DFT-HSE06 gives CdSnGe2O6 in No. 146 a calculated smallest direct gap of 2.878 eV and a hole mass (harmonic mean over directions) of 1.204 m_e. AM05 gives Be2CdS2Se in No. 36 a calculated smallest direct gap of 2.726 eV.